DFT results

At the r²SCAN level, Ni4CuGa (C2/m) shows a shortest Ni–Cu distance of 2.47 angstrom, a shortest Ni–Ga distance of 2.47 angstrom and a smallest nickel–nickel separation d$_{min}$ of 2.47 angstrom.
At the r²SCAN level, Ba$_{2}$BiZnO$_{5}$ (Cmc2$_{1}$, No. 36) shows a DOS(E$_{F}$) (with SOC) of 0.16 per eV per atom.
According to r²SCAN+U+rVV10, RbMgFe$_{2}$Cl$_{8}$ (C2/m, No. 12) has a theoretical bandgap energy of 0.00 eV.
According to r²SCAN, Ti3Co2Zn3 (P-62m) has an average QTAIM atomic volume of Ti of 10.3 Å^3, an average QTAIM atomic volume of Co of 16.1 Å^3 and an average QTAIM atomic volume of Zn of 16.4 Å^3.